Simulation summary

1. zinc-blende Ge₀.₅Si₀.₅ (F-43m), nickel interstitial, ordered model, neutral: r2SCAN d_Ni–Si (3 nearest Si) 2.30 Å, d_Ni–Ge (3 nearest Ge) 2.43 Å